{"compound": "the aqueous cleavage of the Al-N bond of Al(OH)2(H2O)-NHAl(OH)2(H2O) (a cluster model of AlN) by HF2⁻ with NH4⁺", "system": "3 further explicit waters, etchant at 1 mol/L, its parts already together, a path on which the metal first binds the new group", "method": "LC-ωPBE-D3(BJ)/SMD//B3LYP-D4", "remark": "this method missed its lab check; the metal has fewer neighbors than in many solids, so may react far more easily than its film; the metal may hold too few waters; ωB97M-V's barriers on metals are below measured ones; forms with a further bridge, which can be much lower, were left out", "Gibbs free energy barrier at 25 °C (largest rise from the reactants or any preceding minimum) [kJ/mol]": 50.0, "log10(k_Eyring/s⁻¹) per bond at 25 °C with 1 mol/L pre-associated etchant": 4.0}